Computed values

According to DFT (r2SCAN), the (11-20) face of rhombohedral Sc4Pt2CuZn (R-3m) (film 9.2 angstroms in thickness) has a surface energy σ of 1.35 J/m².
At the SevenNet-l3i5 (machine-learned potential) level, a neutral manganese-site vacancy in tetragonal MnCoGa2 (I4/mmm) (32-atom cell, chemical potentials of the pure elements) (remark: doubtful: it relaxed to a cell whose proportions differ from the given one's by over 8%) shows a ΔEf of -0.47 eV.
According to DFT-PBEsol, the (10-10) face of hexagonal Sc2Fe3Cu (P6_3/mmc) (film 8.3 angstroms in thickness) has a surface energy σ of 2.08 J/m².
At the DFT-PBEsol level, monoclinic Ag8Ge (C2/m) (remark: doubtful) shows a density of electronic states g(E) within roughly 0.4 eV on either side of the Fermi level of 0.256 states/eV per atom.
According to HSE12s, the (110) face of tetragonal MnSn4Te5 (I4) (film 20.7 angstroms in thickness) (remark: not the ground state) has a calculated band gap Eg of 0.54 eV.
At the EAM (force field) level, Fe4Pd4Ni (I4/mmm) shows a K0 of 169 GPa.
At the hybrid DFT (HSE06) level, the (110) face of orthorhombic SrWO4 (Cmc2_1) (film 3.7 angstroms in thickness) shows a calculated smallest direct gap of 6.259 eV.
At the DFT (LDA) level, a neutral platinum-site vacancy (next to 3 Al, 5 Cu and 3 Pt) in triclinic Pt4Cu3Al3 (P1) (30-atom cell, chemical potentials of the pure elements) (remark: doubtful: it includes the strain energy of another functional's geometry) shows a ΔEf of 2.25 eV.
According to hybrid DFT (HSE06), an arsenic dopant on a tin site in monoclinic CaLa2SnN (P2/m) (1-in-6 replacement) has a density of electronic states g(E) within roughly 0.4 eV on either side of the Fermi level of 0.392 states/eV per atom.
According to DFT (r2SCAN), a nitrogen dopant on an oxygen site (site 2 of 2) in a sheet of MoO2Cl2 (1-in-8 replacement) has an ionization potential of 8.06 eV.
According to SOGGA, the (11-20) face of rhombohedral Mg2Zn3Se4Te (R3m) (film 6.2 angstroms in thickness) has a surface energy σ of 0.39 J/m².
At the DFT-PBEsol level, the (100) face of tetragonal NiNbO4 (I4_1md) (film 9.8 angstroms in thickness) shows a calculated band gap Eg of 0.00 eV.